When 6R-tantalum diselenide is calculated with DFT (LDA), the N(E) within ~0.4 eV of E_F is 0.563 states/eV per atom. When a neutral vacancy on the W sublattice (site 2 of 2) in NbW₂S₃Se₃ (space group P3m1, no. 156) (36-site supercell) is calculated with optB86b-vdW (remark: doubtful: the cells may differ in a second way, such as a distortion that only some of them made, so their differences needn't come from the stated change), the N(E) within ~0.4 eV of E_F is 0.470 states/eV per atom. We ran DFT-HSE06 on In3Bi3Te2Se4 (space group P1) and found that its formation enthalpy is -0.32 eV/atom. When the (11-20) CsSrSbBr₆ surface (space group P312, no. 149) (film thickness 15.2 Å) is calculated with DFT (LDA) (remark: doubtful: it includes the strain energy of another functional's geometry), the E_surf is 0.17 J/m^2. We ran r2SCAN+D3(BJ) on As incorporated on the Te sublattice (site 3 of 3) in W₂Mo₂S₅Te₃ (space group P3m1, no. 156) (1 in every 9 substituted) and found that its unit-cell parameter a is 3.296 angstrom, its lattice parameter c is 25.91 angstrom, its mean distance between the dopant and its 3 nearest neighbours is 2.558 angstrom and its volumetric strain based on volume per atom is -0.773 %. We ran DFT-PBEsol on Pt2Cu (space group I41/amd) and found that its cell volume per atom is 15.9 Å^3/atom. We ran DFT (LDA) on a neutral N interstitial in Zr5N5O2 (space group C2/m) (36-atom cell) and found that its N(E) within ~0.4 eV of E_F is 0.096 states/eV per atom. We ran DFT-HSE06 on NbW₂Ge₂Si₄ (space group I4mm, no. 107) (remark: doubtful: it includes the strain energy of another functional's geometry) and found that its formation enthalpy is -0.30 eV/atom. When Na₂ScSbS₄ (space group P2/m, no. 10) is calculated with MACE-MPA-0+D3(BJ) (machine-learned potential), the Voigt–Reuss–Hill shear modulus is 30.43 GPa, the polycrystalline Young's modulus (Hill) is 75.64 GPa, the Poisson's ratio (Voigt–Reuss–Hill average) is 0.243, the polycrystalline longitudinal elastic wave velocity v_l is 5.133 km s⁻¹, the polycrystalline shear wave velocity is 2.991 km s⁻¹ and the Θ_D (elastic) is 359.1 K. When the (100) CoPt₃Ni₂ surface (space group C2/m, no. 12) (film thickness 6.5 Å) is calculated with r2SCAN+rVV10, the N(E) within ~0.2 eV of E_F is 0.927 states/eV per atom, the spin polarization ratio near the Fermi energy is -56.27 % and the largest local magnetic moment (spin contribution) is 2.188 Bohr magnetons. When NaCuAgPS₄ (space group I-4, no. 82) is calculated with BEEF-vdW, the cell volume per atom is 21.4 Å^3/atom. We ran DFT-r2SCAN on W incorporated on the Mo sublattice in Chevrel-phase Mo₆BiSe₈ (1 in every 12 substituted) and found that its mean distance between the dopant and its 9 nearest neighbours is 2.640 angstrom. When a neutral W vacancy (next to 4 Ta and 4 W) in Ta4W3 (space group I4/mmm) (35-atom cell, W-rich) is calculated with DFT-r2SCAN, the defect formation energy is 3.91 eV. We ran DFT-PBEsol on LuInTeSe (space group Cm, no. 8) (remark: doubtful: the cell and its end members may not have kept one structure) and found that its enthalpy of mixing ΔH_mix from the R3m end members LuInSe₂ and LuInTe₂ is 7.904 meV atom⁻¹. We ran PET-MAD-S 1.6 (machine-learned potential) on a neutral vacancy on the Mo sublattice (next to 4 Se and 2 Te) in TaMoSe₃Te (space group Pmm2, no. 25) (24 atoms per supercell, pure elements as reference) (remark: doubtful: it includes the strain energy of another functional's geometry) and found that its defect formation energy is 3.57 eV. We ran BLYP on the (110) ordered Mg₀.₂Zn₀.₈Rh surface (space group P4/mmm, no. 123) (film thickness 8.5 Å) (remark: doubtful) and found that its N(E) within ~0.2 eV of E_F is 0.798 states/eV per atom.